Simulation summary

* porous organosilicate glass (SiCOH) with two methyl groups to three Si (modelled as Si27C18O45H54), one He atom: PBE0-D3(BJ) on r²SCAN+rVV10 geometries (remark: not checked against measurements; the glass is a bond-switching model; in some cells the top is approximate, as no saddle converged) activation energy for permeation, from the gas phase to the top of the easiest path through the glass (median of 5 cells) -0.02 eV, median of ETS − E_min for diffusion over 5 cells (TS: highest point of the easiest path through the glass, min: lowest-energy site) 0.01 eV
* Si₄₄N₆₂H₂₆ supercell representing amorphous SiN:H with 20 at% H, one NO molecule, at one cell's bottleneck, centred 1.28 Å from the nearest atom of the undisturbed glass, closest contact O to H 2.04 Å: r²SCAN+rVV10 (remark: not checked against measurements; the glass is a bond-switching model; the search can miss sites where the gas takes an electron or reacts; for the intact gas, which may also react with the glass; the gas reacts beyond the saddle) energy barrier for permeation from the gas phase to the highest saddle point on the most favourable path through the glass 2.57 eV, diffusion barrier (highest point on the lowest-barrier path through the glass, relative to the lowest-energy site) 3.03 eV, ZPE correction to the permeation barrier 0.06 eV
* Al₂O₃ in the amorphous state, one N2 molecule, at one cell's bottleneck, centred 1.65 Å from the nearest atom of the undisturbed glass, closest contact N to Al 1.89 Å: r²SCAN+rVV10 (remark: not checked against measurements; a learned potential made the glass; bonds of the glass change; for the intact gas, which may also react with the glass; the gas only turns or shifts at the saddle; the gas is partly an ion, which semilocal DFT favours; a lower path may be missing) energy barrier for permeation from the gas phase to the highest saddle point on the most favourable path through the glass 5.41 eV, diffusion barrier (highest point on the lowest-barrier path through the glass, relative to the lowest-energy site) 4.86 eV, ZPE correction to the permeation barrier 0.10 eV
* amorphous Si4O5N2, one CH4 molecule: r²SCAN on r²SCAN+rVV10 geometries (remark: not checked against measurements; a learned potential made the glass) activation energy for permeation, from the gas phase to the top of the easiest path through the glass (median of 5 cells) 3.13 eV, median of ETS − E_min for diffusion over 5 cells (TS: highest point of the easiest path through the glass, min: lowest-energy site) 2.79 eV